We ran r2SCAN meta-GGA on CaMg2(SO4)3 (P63/m) and found that its main component Vzz of the EFG tensor at Ca is -5.33 ×10²¹ V/m², its asymmetry parameter η of the Ca EFG tensor is 0.00, its magnitude of the Ca quadrupole coupling constant is 5.26 MHz, its highest Ca NQR frequency is 1.13 MHz, its main component Vzz of the EFG tensor at Mg is 0.038 ×10²¹ V/m² and its asymmetry parameter η of the Mg EFG tensor is 0.00. When Fr2TlLaCl6 (Fm-3m) is calculated with r²SCAN + SOC, the valence-band spin splitting is 0.00 meV, the valence-band spin-splitting coefficient α is 0.00 eV Å, the CB spin splitting is 0.00 meV and the conduction band spin splitting parameter αc is 0.00 eV Å. When LaNi2GaP (P4/nmm) is calculated with r2SCAN meta-GGA, the reflectance (λ = 450 nm) is 41 %, the reflectance (λ = 550 nm) is 44 %, the reflectance (λ = 633 nm) is 46 % and the reflectance (λ = 650 nm) is 48 %. When C5H7ClN2NiO4 (Pna21) is calculated with r²SCAN+rVV10, the nearest-neighbour bond length d(O–H) is 0.97 Å, the nearest-neighbour bond length d(C–H) is 1.08 Å, the nearest-neighbour bond length d(C–O) is 1.25 Å, the nearest-neighbour bond length d(C–N) is 1.33 Å, the nearest-neighbour bond length d(Ni–N) is 2.01 Å and the nearest-neighbour bond length d(H–Cl) is 2.17 Å. We ran r²SCAN shifted to the HSE06 gap on Na5YMo4O16 (I4_1/a) and found that its refractive index at 589 nm (E ⊥ c) is 1.94 and its refractive index along the c axis at 589 nm is 1.95. When RaW(PO4)2 (C2/m) is calculated with r²SCAN+U, the net magnetization is 0.0 μB per atom. When Cr5B3 (I4/mcm) is calculated with r2SCAN meta-GGA, the theoretical band gap is 0.0 eV. Experimentally, it has a band gap of 0 eV (metallic, no gap). We ran r2SCAN meta-GGA on Y2Co3NiP4 (P-4m2) and found that its phosphorus 3p band centre (filled states only, Fermi level at zero) is -4.77 eV. We ran r²SCAN+U+rVV10 shifted to the HSE06 gap on Cs3Hg2MnCl9 (R-3m) and found that its refractive index at 589 nm (E ⊥ c) is 1.94 and its refractive index along the c axis at 589 nm is 1.92. We ran r2SCAN meta-GGA on Ba2Ga6O11 (Pnnm) and found that its mean atoms-in-molecules (AIM) basin volume for Ba is 24.6 Å3, its mean atoms-in-molecules (AIM) basin volume for Ga is 8.2 Å3 and its mean atoms-in-molecules (AIM) basin volume for O is 14.5 Å3. We ran HSE06 hybrid DFT on Li4Sr2PbSn (Pmm2) and found that its theoretical band-gap energy (incl. SOC) is 0.00 eV. We ran r²SCAN+U on MgUF6 (Fm-3m) and found that its main component Vzz of the EFG tensor at Mg is -0.009 ×10²¹ V/m², its asymmetry parameter η of the Mg EFG tensor is 0.00, its magnitude of the Mg quadrupole coupling constant is 0.045 MHz, its highest Mg NQR frequency is 0.014 MHz, its main component Vzz of the EFG tensor at F is 5.11 ×10²¹ V/m² and its asymmetry parameter η of the F EFG tensor is 0.09. When KCoNpS3 (P2_1/m) is calculated with r2SCAN meta-GGA, the mean Bader charge on potassium atoms is 0.84 e, the mean Bader charge on cobalt atoms is 0.66 e, the mean Bader charge on neptunium atoms is 1.96 e and the mean Bader charge on sulfur atoms is -1.15 e. We ran r2SCAN meta-GGA on Cr4SbSe8 (R-3m) and found that its Cr 3d PDOS at EF (states/eV/Cr atom) is 0.33, its Sb 5s PDOS at EF (states/eV/Sb atom) is 0.027, its Sb 5p PDOS at EF (states/eV/Sb atom) is 0.094 and its Se 4p PDOS at EF (states/eV/Se atom) is 0.45. When Pd5CuIn2 (Pbam) is calculated with r2SCAN meta-GGA, the interband ε2 at 0.5 eV is 37, the interband ε2 at 0.75 eV is 32, the interband ε2 at 1 eV is 33, the interband ε2 at 1.25 eV is 42, the interband ε2 at 1.5 eV is 39 and the interband ε2 at 2 eV is 21. We ran r2SCAN meta-GGA on BaGd2PdO5 (P4/mbm) and found that its Ba 5p orbital occupancy per atom is 5.9, its DOS-weighted average of E − E_VBM over occupied Ba 5p states is -11.49 eV, its Gd 5d orbital occupancy per atom is 1.3, its DOS-weighted average of E − E_VBM over occupied Gd 5d states is -2.96 eV, its Gd 4f orbital occupancy per atom is 7.1 and its DOS-weighted average of E − E_VBM over occupied Gd 4f states is -2.97 eV. When PdTeSe4 (C2/m) is calculated with r²SCAN+rVV10, the interband ε2 at 0.5 eV is 7.3, the interband ε2 at 0.75 eV is 6.0, the interband ε2 at 1 eV is 5.9, the interband ε2 at 1.25 eV is 8.3, the interband ε2 at 1.5 eV is 22 and the interband ε2 at 2 eV is 26. We ran r²SCAN+rVV10 on C11H11FN2OS (P-1) and found that its N 2p orbital occupancy per atom is 3.5, its DOS-weighted average of E − E_VBM over occupied N 2p states is -5.87 eV, its S 3p orbital occupancy per atom is 4.4, its DOS-weighted average of E − E_VBM over occupied S 3p states is -1.27 eV, its F 2p orbital occupancy per atom is 5.2 and its DOS-weighted average of E − E_VBM over occupied F 2p states is -6.16 eV. When RbK2In3Br6 (C2/m) is calculated with r²SCAN+rVV10, the conduction-band density-of-states effective mass is 0.45 m₀, the effective DOS Nc (T = 300 K) is 7.6e+18 cm⁻³, the gap to the next-higher conduction band is 0.44 eV, the effective mass of holes is 7.5 m₀, the hole DOS effective mass is 10 m₀ and the effective density of states for holes at T = 300 K is 8.3e+20 cm⁻³. When VFePt2 (P4/mmm) is calculated with r2SCAN meta-GGA, the modulus of rigidity (G) is 120 GPa, the modulus of elasticity is 304 GPa, the Poisson's ratio is 0.26, the ρ is 14.6 g/cm³, the bulk modulus is 213 GPa and the universal anisotropy index A^U is 0.64. We ran r²SCAN+rVV10 on Ca2Bi (I4/mmm) and found that its electron count per formula unit in the interstitial region is 0.43. When CaAcAgTe3 (P21/m) is calculated with r²SCAN+rVV10, the DOS-weighted average of E − E_VBM over occupied Te 5s states is -10.47 eV, the Te 5p orbital occupancy per atom is 4.8 and the DOS-weighted average of E − E_VBM over occupied Te 5p states is -1.95 eV. When Li2MgUS4 (P2/m) is calculated with r2SCAN meta-GGA, the mean Bader charge on lithium atoms is 0.91 e, the mean Bader charge on magnesium atoms is 1.71 e, the mean Bader charge on uranium atoms is 2.09 e and the mean Bader charge on sulfur atoms is -1.40 e. When Li2CeP2 (P-3m1) is calculated with r2SCAN meta-GGA, the me* (∥ ab) is 29 m₀ and the effective electron mass in the c direction is 19 m₀. We ran r2SCAN meta-GGA on NbV2Fe3 (P4/mmm) and found that its magnitude of the V quadrupole coupling constant is 0.058 MHz and its highest V NQR frequency is 0.012 MHz. We ran r2SCAN meta-GGA on Sr2Pd3Zn6 (P-62m) and found that its absorption cross section per unit volume of a small sphere in water from 400 to 700 nm is 21 μm²/μm³ and its absorption cross section per unit volume of a small sphere in water from 700 to 1350 nm is 4.2 μm²/μm³. We ran r2SCAN meta-GGA on LaRh2AsP (P4/nmm) and found that its theoretical band gap is 0.0 eV. When Cs2NiF5 (P4/mmm) is calculated with r²SCAN+U, the cell volume per atom is 21 Å3/atom. We ran r²SCAN shifted to the HSE06 gap on thallium(III) phosphate (TlPO4) (Cmcm) and found that its refractive index in the long-wavelength limit is 1.85, its high-frequency dielectric constant is 3.41, its real refractive index (589 nm) is 1.89, its birefringence Δn at long wavelengths is 0.080, its birefringence at a wavelength of 589 nm is 0.087 and its direct absorption onset at α = 1 μm⁻¹ is 4.26 eV. We ran r2SCAN meta-GGA on Ni9Cu2Zn (P4/mmm) and found that its Ni 3d orbital occupancy per atom is 8.9, its nickel 3d band centre (filled states only, Fermi level at zero) is -1.93 eV, its Cu 3d orbital occupancy per atom is 9.7, its copper 3d band centre (filled states only, Fermi level at zero) is -3.14 eV, its Zn 3d orbital occupancy per atom is 10 and its zinc 3d band centre (filled states only, Fermi level at zero) is -7.35 eV. We ran r2SCAN meta-GGA on Ca3Sn (P6_3/mmc) and found that its electron count per formula unit in the interstitial region is 0.73. We ran r2SCAN meta-GGA on Y2Mn2B2C (C2/m) and found that its N(EF) is 0.44 per eV per atom.